Calculated properties

amorphous 3:2:1 indium-gallium-zinc oxide, O atom (of a hydroxyl; neighbours In at 2.07 Å (which has 5 O), In at 2.14 Å (6 O); H at 0.976 Å; 0.98 Å from the defect) at interstitial H (charge +1; as a hydroxyl; nearest metals In at 2.6 Å, Ga at 2.6 Å, In at 2.8 Å, In at 3.1 Å and In at 3.1 Å), 1 eV broadening, energy scale calibrated to ZnO's measured peak | LAK with a full core hole on r²SCAN geometries (remark: not checked against measurements; a learned potential made the glass; includes a lasting rearrangement of the glass) | cross section at the 1st of 3 maxima in the O K-edge NEXAFS spectrum: 1.21 Mb | absolute height of the 2nd of 3 peaks in the oxygen K-edge absorption spectrum: 1.20 Mb | O K-edge XANES peak cross-section (peak 3 of 3): 0.45 Mb
amorphous 2:1:3 indium-gallium-zinc oxide, O atom (of a hydroxyl; neighbours Zn at 1.98 Å (which has 4 O), Zn at 2.00 Å (4 O), Zn at 2.09 Å (4 O); H at 1.022 Å; 1.02 Å from the defect) at interstitial H (charge +1; as a hydroxyl; nearest metals Zn at 2.3 Å, Zn at 2.3 Å, Zn at 2.7 Å, Zn at 2.7 Å and Ga at 2.8 Å), 1 eV broadening, energy scale calibrated to ZnO's measured peak | LAK with a full core hole on r²SCAN geometries (remark: not checked against measurements; a learned potential made the glass) | cross section at the 1st of 2 maxima in the O K-edge NEXAFS spectrum: 1.08 Mb | absolute height of the 2nd of 2 peaks in the oxygen K-edge absorption spectrum: 1.13 Mb
non-crystalline In-Zn oxide of metal composition In:Zn = 2:1, O atom (neighbours Zn at 1.96 Å (which has 4 O), Zn at 2.01 Å (5 O), In at 2.09 Å (5 O), In at 2.52 Å (6 O)), defect-free, quenched sample 2, 1 eV broadening, energy scale calibrated to ZnO's measured peak | r²SCAN with a full core hole (remark: not checked against measurements; a learned potential made the glass) | cross section at the 1st of 2 maxima in the O K-edge NEXAFS spectrum: 1.07 Mb | absolute height of the 2nd of 2 peaks in the oxygen K-edge absorption spectrum: 1.03 Mb
amorphous 2:3:1 indium-gallium-zinc oxide, O atom (neighbours Ga at 1.82 Å (which has 4 O), Ga at 1.84 Å (4 O), In at 2.25 Å (6 O)), defect-free, quenched sample 3, 1 eV broadening, energy scale calibrated to ZnO's measured peak | LAK with a full core hole on r²SCAN geometries (remark: not checked against measurements; a learned potential made the glass) | cross section at the 1st of 2 maxima in the O K-edge NEXAFS spectrum: 1.06 Mb | absolute height of the 2nd of 2 peaks in the oxygen K-edge absorption spectrum: 0.88 Mb
amorphous In-Ga oxide (In:Ga = 1:5), O atom (neighbours Ga at 1.82 Å (which has 4 O), Ga at 1.86 Å (4 O), In at 2.23 Å (6 O)), defect-free, quenched sample 3, 1 eV broadening, energy scale calibrated to ZnO's measured peak | r²SCAN with half a core hole (remark: not checked against measurements; a learned potential made the glass) | cross section at the 1st of 4 maxima in the O K-edge NEXAFS spectrum: 1.15 Mb | absolute height of the 2nd of 4 peaks in the oxygen K-edge absorption spectrum: 1.20 Mb | O K-edge XANES peak cross-section (peak 3 of 4): 0.94 Mb | O K-edge absorption cross section at the 4th of 4 peaks: 0.39 Mb
non-crystalline Ga-Zn oxide of metal composition Ga:Zn = 1:1, O atom (neighbours Ga at 1.82 Å (which has 4 O), Ga at 1.93 Å (5 O), Zn at 1.97 Å (4 O)), defect-free, quenched sample 6, 1 eV broadening, energy scale calibrated to ZnO's measured peak | r²SCAN with a full core hole (remark: not checked against measurements; a learned potential made the glass) | cross section at the 1st of 4 maxima in the O K-edge NEXAFS spectrum: 1.00 Mb | absolute height of the 2nd of 4 peaks in the oxygen K-edge absorption spectrum: 0.87 Mb | O K-edge XANES peak cross-section (peak 3 of 4): 0.83 Mb | O K-edge absorption cross section at the 4th of 4 peaks: 0.52 Mb
amorphous In-Ga oxide (In:Ga = 2:1), O atom (neighbours Ga at 1.90 Å (which has 5 O), Ga at 2.01 Å (5 O), In at 2.10 Å (6 O), In at 2.33 Å (6 O)), defect-free, quenched sample 8, 1 eV broadening, energy scale calibrated to ZnO's measured peak | LAK with a full core hole on r²SCAN geometries (remark: not checked against measurements; a learned potential made the glass) | cross section at the 1st of 2 maxima in the O K-edge NEXAFS spectrum: 1.28 Mb | absolute height of the 2nd of 2 peaks in the oxygen K-edge absorption spectrum: 0.77 Mb
amorphous InGaZnO4 with a low mass density of 5.53 g cm⁻³, O atom (of a hydroxyl; neighbours In at 2.19 Å (which has 6 O), In at 2.20 Å (6 O), Zn at 2.27 Å (4 O); H at 0.981 Å; 0.98 Å from the defect) at interstitial H (charge +1; as a hydroxyl; nearest metals In at 2.6 Å, In at 2.6 Å, Zn at 2.8 Å, Ga at 3.0 Å and Ga at 3.0 Å), 1 eV broadening, energy scale calibrated to ZnO's measured peak | LAK with a full core hole on r²SCAN geometries (remark: not checked against measurements; a learned potential made the glass) | cross section at the 1st of 2 maxima in the O K-edge NEXAFS spectrum: 1.58 Mb | absolute height of the 2nd of 2 peaks in the oxygen K-edge absorption spectrum: 0.59 Mb
non-crystalline Ga-Zn oxide of metal composition Ga:Zn = 1:2, O atom (neighbours Ga at 1.87 Å (which has 4 O), Zn at 1.97 Å (4 O), Zn at 2.03 Å (4 O), Zn at 2.43 Å (5 O); 2.29 Å from the defect) at an O vacancy (charge +2; the missing O was bonded to 1 Ga and 2 Zn; nearest metals Zn at 2.0 Å, Ga at 2.0 Å, Zn at 2.2 Å, Ga at 3.2 Å and Zn at 3.2 Å), 1 eV broadening, energy scale calibrated to ZnO's measured peak | r²SCAN with a full core hole (remark: not checked against measurements; a learned potential made the glass; includes a lasting rearrangement of the glass) | cross section at the 1st of 2 maxima in the O K-edge NEXAFS spectrum: 1.03 Mb | absolute height of the 2nd of 2 peaks in the oxygen K-edge absorption spectrum: 0.74 Mb
amorphous 3:1:1 indium-gallium-zinc oxide, O atom (neighbours Zn at 1.89 Å (which has 4 O), In at 2.19 Å (6 O), In at 2.21 Å (5 O), In at 2.27 Å (5 O); 3.0 Å from the defect) at an O vacancy (charge 0; the missing O was bonded to 3 In and 1 Zn; nearest metals In at 2.0 Å, In at 2.1 Å, Zn at 2.5 Å, In at 2.7 Å and Zn at 2.9 Å), 1 eV broadening, energy scale calibrated to ZnO's measured peak | LAK with a full core hole on r²SCAN geometries (remark: not checked against measurements; a learned potential made the glass; it may ionize in a larger cell) | cross section at the 1st of 2 maxima in the O K-edge NEXAFS spectrum: 0.88 Mb | absolute height of the 2nd of 2 peaks in the oxygen K-edge absorption spectrum: 0.79 Mb
amorphous 2:1:1 indium-gallium-zinc oxide, O atom (neighbours In at 2.05 Å (which has 5 O), In at 2.12 Å (5 O), In at 2.13 Å (6 O)), defect-free, quenched sample 6, 1 eV broadening, energy scale calibrated to ZnO's measured peak | r²SCAN with a full core hole (remark: not checked against measurements; a learned potential made the glass) | cross section at the 1st of 4 maxima in the O K-edge NEXAFS spectrum: 1.03 Mb | absolute height of the 2nd of 4 peaks in the oxygen K-edge absorption spectrum: 0.88 Mb | O K-edge XANES peak cross-section (peak 3 of 4): 0.62 Mb | O K-edge absorption cross section at the 4th of 4 peaks: 0.31 Mb
amorphous 5:1:3 indium-gallium-zinc oxide, O atom (neighbours Ga at 1.82 Å (which has 4 O), Zn at 1.99 Å (4 O), In at 2.10 Å (5 O); 2.57 Å from the defect) at an O vacancy (charge +2; the missing O was bonded to 2 In and 1 Ga; nearest metals In at 1.4 Å, In at 2.5 Å, Zn at 2.9 Å, Ga at 3.0 Å and Zn at 3.3 Å), 1 eV broadening, energy scale calibrated to ZnO's measured peak | LAK with a full core hole on r²SCAN geometries (remark: not checked against measurements; a learned potential made the glass; includes a lasting rearrangement of the glass) | cross section at the 1st of 4 maxima in the O K-edge NEXAFS spectrum: 0.99 Mb | absolute height of the 2nd of 4 peaks in the oxygen K-edge absorption spectrum: 0.78 Mb | O K-edge XANES peak cross-section (peak 3 of 4): 0.52 Mb | O K-edge absorption cross section at the 4th of 4 peaks: 0.47 Mb
non-crystalline In-Ga oxide of metal composition In:Ga = 1:2, O atom (neighbours Ga at 1.84 Å (which has 4 O), Ga at 1.90 Å (4 O), Ga at 1.93 Å (4 O); 3.87 Å from the defect) at an O vacancy (charge +2; the missing O was bonded to 2 In and 1 Ga; nearest metals Ga at 2.2 Å, In at 2.5 Å, Ga at 2.5 Å, In at 2.9 Å and In at 3.5 Å), 1 eV broadening, energy scale calibrated to ZnO's measured peak | r²SCAN with a full core hole (remark: not checked against measurements; a learned potential made the glass) | cross section at the 1st of 2 maxima in the O K-edge NEXAFS spectrum: 1.46 Mb | absolute height of the 2nd of 2 peaks in the oxygen K-edge absorption spectrum: 0.90 Mb
non-crystalline Ga-Zn oxide of metal composition Ga:Zn = 2:1, mean spectrum of 8 random O atoms, defect-free, quenched sample 8, 1 eV broadening, energy scale calibrated to ZnO's measured peak | r²SCAN with half a core hole (remark: not checked against measurements; a learned potential made the glass) | cross section at the 1st of 2 maxima in the O K-edge NEXAFS spectrum: 1.07 Mb | absolute height of the 2nd of 2 peaks in the oxygen K-edge absorption spectrum: 1.04 Mb
amorphous 1:4:1 indium-gallium-zinc oxide, O atom (neighbours Ga at 1.82 Å (which has 4 O), Zn at 1.93 Å (3 O), In at 2.11 Å (6 O)), defect-free, quenched sample 4, 1 eV broadening, energy scale calibrated to ZnO's measured peak | r²SCAN with a full core hole (remark: not checked against measurements; a learned potential made the glass) | cross section at the 1st of 3 maxima in the O K-edge NEXAFS spectrum: 1.08 Mb | absolute height of the 2nd of 3 peaks in the oxygen K-edge absorption spectrum: 0.79 Mb | O K-edge XANES peak cross-section (peak 3 of 3): 0.40 Mb
non-crystalline In-Zn oxide of metal composition In:Zn = 1:5, O atom (neighbours Zn at 1.92 Å (which has 4 O), Zn at 1.93 Å (4 O), Zn at 1.98 Å (4 O), Zn at 2.11 Å (5 O)), defect-free, quenched sample 6, 1 eV broadening, energy scale calibrated to ZnO's measured peak | r²SCAN with a full core hole (remark: not checked against measurements; a learned potential made the glass) | cross section at the 1st of 4 maxima in the O K-edge NEXAFS spectrum: 0.87 Mb | absolute height of the 2nd of 4 peaks in the oxygen K-edge absorption spectrum: 0.84 Mb | O K-edge XANES peak cross-section (peak 3 of 4): 0.62 Mb | O K-edge absorption cross section at the 4th of 4 peaks: 0.38 Mb
non-crystalline In-Zn oxide of metal composition In:Zn = 5:1, O atom (neighbours In at 2.14 Å (which has 4 O), In at 2.21 Å (6 O), Zn at 2.28 Å (4 O), In at 2.33 Å (5 O)), defect-free, quenched sample 7, rearranged to a lower form, 1 eV broadening, energy scale calibrated to ZnO's measured peak | LAK with a full core hole on r²SCAN geometries (remark: not checked against measurements; a learned potential made the glass) | cross section at the 1st of 3 maxima in the O K-edge NEXAFS spectrum: 0.99 Mb | absolute height of the 2nd of 3 peaks in the oxygen K-edge absorption spectrum: 0.63 Mb | O K-edge XANES peak cross-section (peak 3 of 3): 0.50 Mb
amorphous In-Ga-Zn oxide (In:Ga:Zn = 1:3:6), O atom (neighbours Zn at 1.86 Å (which has 4 O), Zn at 1.87 Å (4 O), Zn at 1.93 Å (4 O)), defect-free, quenched sample 8, 1 eV broadening, energy scale calibrated to ZnO's measured peak | LAK with a full core hole on r²SCAN geometries (remark: not checked against measurements; a learned potential made the glass) | cross section at the 1st of 3 maxima in the O K-edge NEXAFS spectrum: 1.05 Mb | absolute height of the 2nd of 3 peaks in the oxygen K-edge absorption spectrum: 0.64 Mb | O K-edge XANES peak cross-section (peak 3 of 3): 0.50 Mb
non-crystalline In-Zn oxide of metal composition In:Zn = 1:2, O atom (neighbours Zn at 1.93 Å (which has 4 O), Zn at 1.96 Å (4 O), In at 2.16 Å (6 O), Zn at 2.28 Å (5 O); 3.98 Å from the defect) at an O vacancy (charge 0; the missing O was bonded to 1 In and 3 Zn; nearest metals Zn at 1.5 Å, Zn at 1.7 Å, Zn at 1.8 Å, In at 2.8 Å and In at 2.9 Å), 1 eV broadening, energy scale calibrated to ZnO's measured peak | LAK with a full core hole on r²SCAN geometries (remark: not checked against measurements; a learned potential made the glass) | absorption cross-section at the only O K-edge peak: 0.98 Mb
amorphous Ga-Zn oxide (Ga:Zn = 5:1), O atom (neighbours Ga at 1.88 Å (which has 5 O), Zn at 1.91 Å (4 O), Ga at 2.01 Å (5 O)), defect-free, quenched sample 3, 1 eV broadening, energy scale calibrated to ZnO's measured peak | r²SCAN with a full core hole (remark: not checked against measurements; a learned potential made the glass) | cross section at the 1st of 2 maxima in the O K-edge NEXAFS spectrum: 0.92 Mb | absolute height of the 2nd of 2 peaks in the oxygen K-edge absorption spectrum: 0.98 Mb
amorphous 1:1:4 indium-gallium-zinc oxide, O atom (of a hydroxyl; neighbours Zn at 2.03 Å (which has 4 O), Zn at 2.12 Å (5 O), In at 2.14 Å (5 O); H at 0.995 Å; 1.0 Å from the defect) at interstitial H (charge +1; as a hydroxyl; nearest metals Zn at 2.4 Å, Zn at 2.4 Å, Zn at 2.4 Å, Zn at 2.6 Å and In at 2.7 Å), 1 eV broadening, energy scale calibrated to ZnO's measured peak | r²SCAN with a full core hole (remark: not checked against measurements; a learned potential made the glass; includes a lasting rearrangement of the glass) | cross section at the 1st of 3 maxima in the O K-edge NEXAFS spectrum: 1.06 Mb | absolute height of the 2nd of 3 peaks in the oxygen K-edge absorption spectrum: 1.21 Mb | O K-edge XANES peak cross-section (peak 3 of 3): 0.42 Mb
amorphous In-Ga-Zn oxide (In:Ga:Zn = 5:1:6), O atom (neighbours In at 2.02 Å (which has 5 O), In at 2.08 Å (5 O), In at 2.17 Å (6 O), In at 2.58 Å (6 O)), defect-free, quenched sample 6, 1 eV broadening, energy scale calibrated to ZnO's measured peak | r²SCAN with half a core hole (remark: not checked against measurements; a learned potential made the glass) | cross section at the 1st of 2 maxima in the O K-edge NEXAFS spectrum: 0.91 Mb | absolute height of the 2nd of 2 peaks in the oxygen K-edge absorption spectrum: 1.01 Mb
amorphous 2:1:2 indium-gallium-zinc oxide, O atom (neighbours Ga at 1.82 Å (which has 4 O), Zn at 2.01 Å (4 O), In at 2.28 Å (5 O), In at 2.46 Å (6 O); 3.28 Å from the defect) at an O vacancy (charge +2; the missing O was bonded to 3 In; nearest metals In at 2.3 Å, In at 2.4 Å, In at 2.5 Å, Zn at 3.2 Å and In at 3.4 Å), 1 eV broadening, energy scale calibrated to ZnO's measured peak | LAK with a full core hole on r²SCAN geometries (remark: not checked against measurements; a learned potential made the glass; includes a lasting rearrangement of the glass) | cross section at the 1st of 2 maxima in the O K-edge NEXAFS spectrum: 1.15 Mb | absolute height of the 2nd of 2 peaks in the oxygen K-edge absorption spectrum: 0.68 Mb
amorphous In-Ga-Zn oxide (In:Ga:Zn = 1:3:2), O atom (neighbours Ga at 1.93 Å (which has 5 O), Ga at 1.94 Å (5 O), Zn at 2.04 Å (5 O), In at 2.16 Å (5 O)), defect-free, quenched sample 7, 1 eV broadening, energy scale calibrated to ZnO's measured peak | r²SCAN with half a core hole (remark: not checked against measurements; a learned potential made the glass) | cross section at the 1st of 3 maxima in the O K-edge NEXAFS spectrum: 1.14 Mb | absolute height of the 2nd of 3 peaks in the oxygen K-edge absorption spectrum: 0.84 Mb | O K-edge XANES peak cross-section (peak 3 of 3): 0.84 Mb
non-crystalline In-Ga oxide of metal composition In:Ga = 3:1, O atom (neighbours Ga at 1.97 Å (which has 5 O), Ga at 2.05 Å (6 O), In at 2.33 Å (6 O), In at 2.33 Å (6 O)), defect-free, quenched sample 6, 1 eV broadening, energy scale calibrated to ZnO's measured peak | r²SCAN with a full core hole (remark: not checked against measurements; a learned potential made the glass) | cross section at the 1st of 3 maxima in the O K-edge NEXAFS spectrum: 0.94 Mb | absolute height of the 2nd of 3 peaks in the oxygen K-edge absorption spectrum: 0.60 Mb | O K-edge XANES peak cross-section (peak 3 of 3): 0.92 Mb
In2O3 in the amorphous phase, O atom (neighbours In at 2.15 Å (which has 5 O), In at 2.16 Å (6 O), In at 2.18 Å (6 O), In at 2.42 Å (5 O); 2.75 Å from the defect) at an O vacancy (charge 0; the missing O was bonded to 4 In; nearest metals In at 1.8 Å, In at 1.9 Å, In at 2.2 Å, In at 2.9 Å and In at 3.5 Å), 1 eV broadening, energy scale calibrated to ZnO's measured peak | r²SCAN with a full core hole (remark: not checked against measurements; a learned potential made the glass; it may ionize in a larger cell) | cross section at the 1st of 3 maxima in the O K-edge NEXAFS spectrum: 0.99 Mb | absolute height of the 2nd of 3 peaks in the oxygen K-edge absorption spectrum: 0.85 Mb | O K-edge XANES peak cross-section (peak 3 of 3): 0.34 Mb
amorphous In-Ga-Zn oxide (In:Ga:Zn = 3:1:2), O atom (neighbours Zn at 1.95 Å (which has 4 O), In at 2.10 Å (5 O), In at 2.17 Å (5 O), Zn at 2.21 Å (5 O)), defect-free, quenched sample 6, 1 eV broadening, energy scale calibrated to ZnO's measured peak | r²SCAN with a full core hole (remark: not checked against measurements; a learned potential made the glass) | cross section at the 1st of 3 maxima in the O K-edge NEXAFS spectrum: 1.10 Mb | absolute height of the 2nd of 3 peaks in the oxygen K-edge absorption spectrum: 0.54 Mb | O K-edge XANES peak cross-section (peak 3 of 3): 0.47 Mb
amorphous 1:1:2 indium-gallium-zinc oxide, O atom (neighbours Ga at 1.88 Å (which has 4 O), Zn at 1.97 Å (4 O), Zn at 1.99 Å (4 O), Zn at 2.13 Å (5 O)), defect-free, quenched sample 8, 1 eV broadening, energy scale calibrated to ZnO's measured peak | LAK with a full core hole on r²SCAN geometries (remark: not checked against measurements; a learned potential made the glass) | cross section at the 1st of 3 maxima in the O K-edge NEXAFS spectrum: 1.25 Mb | absolute height of the 2nd of 3 peaks in the oxygen K-edge absorption spectrum: 0.80 Mb | O K-edge XANES peak cross-section (peak 3 of 3): 0.47 Mb
non-crystalline In-Ga oxide of metal composition In:Ga = 1:1, O atom (neighbours Ga at 1.85 Å (which has 4 O), In at 2.15 Å (5 O), In at 2.22 Å (6 O), In at 2.23 Å (5 O); 1.47 Å from the defect) at an O vacancy (charge +2; the missing O was bonded to 3 In and 1 Ga; nearest metals In at 2.0 Å, In at 2.1 Å, Ga at 2.3 Å, In at 2.5 Å and Ga at 3.3 Å), 1 eV broadening, energy scale calibrated to ZnO's measured peak | r²SCAN with a full core hole (remark: not checked against measurements; a learned potential made the glass) | cross section at the 1st of 3 maxima in the O K-edge NEXAFS spectrum: 1.20 Mb | absolute height of the 2nd of 3 peaks in the oxygen K-edge absorption spectrum: 0.84 Mb | O K-edge XANES peak cross-section (peak 3 of 3): 0.56 Mb
amorphous 4:2:3 indium-gallium-zinc oxide, O atom (neighbours In at 2.06 Å (which has 5 O), In at 2.17 Å (6 O), Zn at 2.17 Å (5 O), In at 2.18 Å (6 O)), defect-free, quenched sample 6, 1 eV broadening, energy scale calibrated to ZnO's measured peak | r²SCAN with a full core hole (remark: not checked against measurements; a learned potential made the glass) | cross section at the 1st of 3 maxima in the O K-edge NEXAFS spectrum: 1.10 Mb | absolute height of the 2nd of 3 peaks in the oxygen K-edge absorption spectrum: 0.65 Mb | O K-edge XANES peak cross-section (peak 3 of 3): 0.64 Mb
Ga2O3 in the amorphous phase, mean spectrum of 8 random O atoms, defect-free, quenched sample 7, 1 eV broadening, energy scale calibrated to ZnO's measured peak | r²SCAN with half a core hole (remark: not checked against measurements; a learned potential made the glass) | cross section at the 1st of 2 maxima in the O K-edge NEXAFS spectrum: 0.96 Mb | absolute height of the 2nd of 2 peaks in the oxygen K-edge absorption spectrum: 0.98 Mb